[optB86b-vdW on r2SCAN geometries] trigonal Ta₂C (space group P3̄m1), Ge-on-C substitution (Ge_C), Δμi ≤ 0 and vacancy E_f ≥ 0 as the only bounds on the rich limits, no limits from other compounds (remark: not checked against measurements): solution energy of Ge under Ta-rich conditions, relative to bulk Ge = 2.92 eV, solution energy of Ge under C-rich conditions, relative to bulk Ge = 4.91 eV
[DD-PBE0 on r2SCAN geometries] additional palladium atom in the amorphous Si₃N₄ matrix, defect charge +2, EF at mid-gap, mean over cells (lowest-energy site in each) (remark: not checked against measurements; a learned potential made the glass; the guest binds to a flaw of the glass in some cells; the glass settled further in some cells): formation energy with μ_Pd set to the energy of an isolated Pd atom = -0.17 eV
[RPBE on r2SCAN geometries] NiSi2 (space group Fm-3m), K on Si's site (remark: not checked against measurements): dissolution energy of K with elemental bulk K and Si as reference states = 4.40 eV
[r2SCAN] orthorhombic Ni₂Si (space group Pnma), Zn-on-Ni substitution (Zn_Ni), most stable of the symmetry-inequivalent sites (remark: not checked against measurements): dissolution energy of Zn with elemental bulk Zn and Ni as reference states = 1.20 eV
[PBEsol on rescaled r2SCAN geometries] cubic TaC (space group Fm3̄m), He trapped at a vacancy of Ta, He with 6 C in its coordination shell, energy to create the vacancy included, uptake from He gas, Ta removed to a pure Ta reservoir (remark: not checked against measurements): E_sol (no ZPE) = 5.01 eV, solution energy with zero-point vibrational energy (ZPVE) evaluated at the r2SCAN level = 5.11 eV
[r2SCAN] additional niobium atom in the amorphous Ti₃₇Al₂₇C₃₆ matrix, optimized from starting points in the largest free-volume pockets, avg. over sites (remark: not checked against measurements; a learned potential made the glass; an estimate, as the glass settled further at some sites): insertion energy relative to bulk Nb = 0.12 eV
[RPBE on r2SCAN geometries] TaN (space group P-62m), Cu on Ta's site, the lowest of the inequivalent sites, rich limits set by the pure elements or spontaneous vacancies, ignoring other compounds (remark: not checked against measurements; may not be converged with the cell's size): solution energy of Cu under Ta-rich conditions, relative to bulk Cu = 3.20 eV, solution energy of Cu under N-rich conditions, relative to bulk Cu = 1.23 eV
[optB86b-vdW on r2SCAN geometries] Zr (space group P63/mmc), Re on Zr's site (remark: not checked against measurements): heat of solution of Re from bulk rhenium = 0.79 eV
[RPBE on r2SCAN geometries] Al3Sc (space group Pm-3m), Bi replacing Al (remark: not checked against measurements): dissolution energy of Bi with elemental bulk Bi and Al as reference states = 1.71 eV
[DD-PBE0 on r2SCAN geometries] an extra Ni atom in amorphous Zr2Al2O7, charge +2, Fermi level at mid-gap, mean over cells' lowest sites (remark: not checked against measurements; a learned potential made the glass): formation energy with μ_Ni set to the energy of an isolated Ni atom = -3.71 eV
[r2SCAN] tetragonal W₂N (space group I4₁/amd), Bi-on-W substitution (Bi_W) (remark: not checked against measurements; the host's order may not be its lowest; the ideal crystal is unstable in this method): dissolution energy of Bi with elemental bulk Bi and W as reference states = 4.16 eV
[PBEsol on r2SCAN geometries] orthorhombic ZrSi₂ (space group Cmcm), Ni interstitial (Niᵢ) (remark: not checked against measurements): heat of solution of Ni from bulk nickel = -1.08 eV
[PBEsol on r2SCAN geometries] additional phosphorus atom in the amorphous Ni₆₀Nb₄₀ matrix, optimized from starting points in the largest free-volume pockets, avg. over sites (remark: not checked against measurements; a learned potential made the glass): insertion energy relative to bulk P = -1.82 eV, solution energy at the saddle point of the lowest-barrier hop, relative to bulk P = -0.72 eV
[r2SCAN] cubic CoSi₂ (space group Fm3̄m), Fe interstitial (Feᵢ) (remark: not checked against measurements): heat of solution of Fe from bulk iron = -0.30 eV
[r2SCAN+rVV10 on rescaled r2SCAN geometries] hexagonal VN (space group P6̄m2), F trapped at a vacancy of N, F adjacent to 6 V and 8 N, including the cost of creating the N vacancy, relative to gas-phase F₂ and pure nitrogen (remark: not checked against measurements): E_sol (no ZPE) = 0.24 eV, solution energy with zero-point vibrational energy (ZPVE) evaluated at the r2SCAN level = 0.28 eV
[r2SCAN] Ta2N (space group P-31m), interstitial Sb (remark: not checked against measurements): heat of solution of Sb from bulk antimony = 9.03 eV
[r2SCAN] hexagonal TaSi₂ (space group P6₂22), C trapped at a vacancy of Si, C coordination: 5 Si + 5 Ta, incl. E_f(V_Si) vs. elemental Si, C source: CH₄, H₂ released (remark: not checked against measurements): E_sol (no ZPE) = 4.76 eV, ZPE-corrected solution energy = 4.13 eV
[r2SCAN+rVV10 on r2SCAN geometries] an extra Au atom in organosilicate glass (SiCOH) with one methyl group to each Si, charge -1, Fermi level at mid-gap, mean over cells' lowest sites (remark: not checked against measurements; the glass is a bond-switching model): insertion energy relative to bulk Au = 3.13 eV, formation energy with μ_Au set to the energy of an isolated Au atom = -0.69 eV
[PBEsol on rescaled r2SCAN geometries] cubic NiAl (space group Pm3̄m), I interstitial (Iᵢ), energetically most favorable site, gaseous I2 as the I reservoir (remark: not checked against measurements; the lowest interstitial has a host atom off its site, which may take a high barrier to reach; the small cell strains the interstitial, raising its energy): E_sol (no ZPE) = 8.84 eV, solution energy with zero-point vibrational energy (ZPVE) evaluated at the r2SCAN level = 8.86 eV
[r2SCAN+rVV10 on rescaled r2SCAN geometries] hexagonal Pd₂Si (space group P6̄2m), Cl trapped at a vacancy of Pd, of the inequivalent Pd sites the lowest, Cl surrounded by 6 Pd and 5 Si, displaced host Si, vacancy formation counted, Cl obtained from HCl with evolution of H₂, pure palladium as reference for the removed Pd (remark: not checked against measurements): E_sol (no ZPE) = 3.33 eV, solution energy with zero-point vibrational energy (ZPVE) evaluated at the r2SCAN level = 3.32 eV
[r2SCAN+rVV10 on rescaled r2SCAN geometries] CoSi (space group P213), P trapped at a vacancy of Co, P next to 6 Co and 4 Si, one Si atom moved from its own site to a site of Co, including the vacancy's formation, P taken from P2 gas, removed Co referred to the pure element (remark: not checked against measurements): E_sol (no ZPE) = 2.65 eV, solution energy with zero-point vibrational energy (ZPVE) evaluated at the r2SCAN level = 2.69 eV
[r2SCAN] additional zinc atom in the amorphous W₂C matrix, optimized from starting points in the largest free-volume pockets, avg. over sites (remark: not checked against measurements; a learned potential made the glass; the glass settled further at some sites): insertion energy relative to bulk Zn = 1.16 eV
[r2SCAN] normal-density amorphous SiO₂ prepared by bond switching with a single Mo interstitial, q = 0, ensemble mean over amorphous models, lowest-energy site in each (remark: not checked against measurements; the glass is a bond-switching model): insertion energy relative to bulk Mo = 4.70 eV, formation energy with μ_Mo set to the energy of an isolated Mo atom = -0.92 eV
[r2SCAN] hexagonal MoC (space group P6̄m2), Mg interstitial (Mgᵢ) (remark: not checked against measurements): heat of solution of Mg from bulk magnesium = 7.93 eV
[r2SCAN+rVV10] amorphous SiO₂ (low density), one NO molecule, most favorable site in one cell, center to nearest glass atom 3.28 Å before insertion, shortest contact after insertion 3.12 Å for N–O (remark: not checked against measurements; the glass is a bond-switching model; the search can miss sites where the gas takes an electron or reacts): energy of solution from the gas phase (negative if energetically favourable) = -0.28 eV, zero-point energy correction to the solution energy = 0.02 eV
[RPBE on r2SCAN geometries] hexagonal TiB₂ (space group P6/mmm), Rh interstitial (Rhᵢ) (remark: not checked against measurements; may not be converged with the cell's size; it pushes an atom of B off its site): heat of solution of Rh from bulk rhodium = 9.25 eV
[r2SCAN+rVV10 on r2SCAN geometries] interstitial Pt in a-SiN:H with 20 at.% H, defect charge +3, EF at mid-gap, mean over cells (lowest-energy site in each) (remark: not checked against measurements; the glass is a bond-switching model; charge or spin leaves the guest in some cells; the guest binds to a flaw of the glass in some cells): insertion energy relative to bulk Pt = 6.15 eV, formation energy with μ_Pt set to the energy of an isolated Pt atom = 0.04 eV
[r2SCAN+rVV10 on r2SCAN geometries] additional niobium atom in the amorphous Si₃N₄ matrix, q = 0, ensemble mean over amorphous models, lowest-energy site in each (remark: not checked against measurements; a learned potential made the glass; the guest binds to a flaw of the glass in some cells): insertion energy relative to bulk Nb = 1.11 eV, formation energy with μ_Nb set to the energy of an isolated Nb atom = -5.65 eV
[RPBE on r2SCAN geometries] cubic HfC (space group Fm3̄m), Ti-on-Hf substitution (Ti_Hf) (remark: not checked against measurements): dissolution energy of Ti with elemental bulk Ti and Hf as reference states = 0.56 eV
[PBEsol on r2SCAN geometries] MoP (space group P-6m2), Rh on Mo's site (remark: not checked against measurements): dissolution energy of Rh with elemental bulk Rh and Mo as reference states = 1.19 eV
[PBEsol on rescaled r2SCAN geometries] tetragonal MoSi₂ (space group I4/mmm), S trapped at a vacancy of Mo, S coordinated by 5 Si, vacancy formation energy included, S from H₂S releasing H₂, removed Mo referenced to elemental Mo (remark: not checked against measurements; vacancy energies converge slowly with the cell's size in this crystal): E_sol (no ZPE) = 5.35 eV, solution energy with zero-point vibrational energy (ZPVE) evaluated at the r2SCAN level = 5.26 eV
[HSE06 on r2SCAN geometries] additional cobalt atom in the amorphous TiSi₂O₆ matrix, defect charge -1, EF at mid-gap, mean over cells (lowest-energy site in each) (remark: not checked against measurements; a learned potential made the glass; charge or spin leaves the guest in some cells; an electronic state is unsure; this method may prefer other sites): formation energy with μ_Co set to the energy of an isolated Co atom = 0.34 eV